Computed values

[r2SCAN ΔSCF on r2SCAN+rVV10 geometries] α-cristobalite SiO2(101) slab with single (Q3) silanols at a coverage of 4.9 nm⁻², C atom (in a molecule with no bond to the surface; bonded to 3 H and Si; one of 3 alike) of intact adsorbed trimethyl(pyrrolidino)silane, coverage = 0.61/nm2 (remark: not checked against measurements): core-level C 1s binding-energy shift (relative to C bonded to 3 H and Si in gaseous SiMe3(NC4H8)) = 0.01 eV, initial-state part of the C 1s shift (relative to C bonded to 3 H and Si in gaseous SiMe3(NC4H8)) = 0.66 eV, final-state (screening) part of the C 1s shift (relative to C bonded to 3 H and Si in gaseous SiMe3(NC4H8)) = -0.65 eV